First-principles data

When ordered CdSe<sub>0.75</sub>Te<sub>0.25</sub> [Cm, #8] (shear strain of +2.25% between the [010] and [100] directions) is calculated with SCAN, the hole effective mass (harmonic mean over directions) is 0.207 mₑ.

We ran PBEsol on LiBGeO<sub>4</sub> [I-4, #82] (-2.4% (001) biaxial strain) (remark: doubtful) and found that its hole effective mass (harmonic mean over directions) is 3.574 mₑ.

When Na<sub>2</sub>As<sub>2</sub>SnS<sub>6</sub> [P-3, #147] is calculated with PBEsol, the hole effective mass (harmonic mean over directions) is 1.009 mₑ, the polycrystalline shear modulus in the Voigt-Reuss-Hill approximation is 17.25 GPa, the VRH Young's modulus is 44.20 GPa, the c<sub>11</sub> is 76.98 GPa and the c<sub>12</sub> is 30.56 GPa.

We ran vdW-DF-C09 on ScAgBr<sub>4</sub> [P2/m, #10] ([001] axis strained by -2.4%, remaining dimensions unchanged) and found that its hole effective mass (harmonic mean over directions) is 0.938 mₑ, its strain energy E<sub>s</sub> is 1.955 meV atom⁻¹ and its uniaxial normal stress (compression negative) is -0.962 GPa.

When hexagonal germanium dioxide (uniaxial strain ∥ [1-100]: -0.75%) is calculated with WC (remark: doubtful), the hole effective mass (harmonic mean over directions) is 7.620 mₑ.

When AlBNP [P3m1] (-2% biaxial strain in the (0001) plane) is calculated with PBE, the hole effective mass (harmonic mean over directions) is 0.394 mₑ, the strain energy E<sub>s</sub> is 13.16 meV atom⁻¹ and the mean in-plane stress σ<sub>∥</sub> (positive = tensile) is -9.235 GPa.

We ran PBEsol on PbCd<sub>3</sub>S<sub>4</sub> [R3m, #160] and found that its hole effective mass (harmonic mean over directions) is 0.901 mₑ.

When Y<sub>2</sub>In<sub>3</sub>N<sub>5</sub> [R-3m, #166] is calculated with PBE, the hole effective mass (harmonic mean over directions) is 0.729 mₑ.

When Sr<sub>2</sub>TiSnO<sub>6</sub> [Fm-3m, #225] (constrained to the Ba<sub>2</sub>TiSnO<sub>6</sub> lattice) is calculated with vdW-DF-C09 (remark: doubtful), the hole effective mass (harmonic mean over directions) is 1.169 mₑ.

Experiment gives unstrained CuCl (F-43m) a hole mass of 2 m_e (from emission band temperature shift, exciton-electron collision emission). When wurtzite CuCl [P63mc] (+1.6% uniaxial strain along [1-100], other dimensions held) is calculated with RPBE, the hole effective mass (harmonic mean over directions) is 1.073 mₑ, the strain energy E<sub>s</sub> is 0.537 meV atom⁻¹ and the uniaxial normal stress (compression negative) is 0.799 GPa.

When PbMgSeTe [P3m1, #156] is calculated with PBEsol, the hole effective mass (harmonic mean over directions) is 0.449 mₑ.

We ran PBE on KAgSiF<sub>6</sub> [F-43m, #216] (remark: doubtful) and found that its hole effective mass (harmonic mean over directions) is 5.462 mₑ.

When cubic perovskite calcium stannate is calculated with PBEsol (remark: doubtful), the hole effective mass (harmonic mean over directions) is 0.990 mₑ.

We ran PBEsol on a free-standing 2D crystal of tin monoxide (remark: doubtful: it relaxed to a cell whose proportions differ from the given one's by over 8%) and found that its hole effective mass (harmonic mean over directions) is 0.921 mₑ.

We ran rev-vdW-DF2 on LuZn<sub>3</sub>PAs<sub>2</sub> [P-6m2, #187] (uniaxial strain ∥ [0001]: -1%) (remark: doubtful) and found that its hole effective mass (harmonic mean over directions) is 0.109 mₑ.

When Sc<sub>2</sub>InAlO<sub>6</sub> [R3, #146] is calculated with PBEsol, the hole effective mass (harmonic mean over directions) is 1.628 mₑ, the polycrystalline shear modulus in the Voigt-Reuss-Hill approximation is 81.71 GPa, the VRH Young's modulus is 214.4 GPa, the c<sub>11</sub> is 327.3 GPa and the c<sub>12</sub> is 164.6 GPa.

When Pb2ZrHfO6 [P4/mmm] is calculated with PBE (remark: doubtful), the hole effective mass (harmonic mean over directions) is 1.691 mₑ.

We ran PBE on Cd<sub>5</sub>PbS<sub>5</sub>Se [P3m1, #156] (external pressure of 0.5 GPa) and found that its hole effective mass (harmonic mean over directions) is 0.412 mₑ.

We ran mBJ on Pb<sub>7</sub>S<sub>6</sub>Se [C2/m, #12] (uniaxial strain ∥ [001]: -1%) (remark: doubtful) and found that its hole effective mass (harmonic mean over directions) is 0.184 mₑ.

When ZnSiS<sub>3</sub> [Cc, #9] is calculated with PBEsol (remark: doubtful), the hole effective mass (harmonic mean over directions) is 1.414 mₑ.

We ran PBE on silica [P6<sub>2</sub>22, #180] (+1.6% (11-20) biaxial strain, out-of-plane dimension fixed) (remark: doubtful) and found that its hole effective mass (harmonic mean over directions) is 2.916 mₑ.

We ran optB86b-vdW on WMoS<sub>2</sub>Se<sub>2</sub> [P3m1, #156] (+0.75% (0001) biaxial strain) and found that its hole effective mass (harmonic mean over directions) is 0.756 mₑ.

We ran PBEsol on Sc<sub>4</sub>Al<sub>3</sub>N<sub>7</sub> [R-3m, #166] (+1% (0001) biaxial strain) and found that its hole effective mass (harmonic mean over directions) is 0.436 mₑ, its strain energy E<sub>s</sub> is 3.202 meV atom⁻¹ and its mean in-plane stress σ<sub>∥</sub> (positive = tensile) is 5.307 GPa.

We ran SCAN on GaAsP<sub>2</sub>S<sub>6</sub> [P2<sub>1</sub>, #4] and found that its hole effective mass (harmonic mean over directions) is 0.685 mₑ.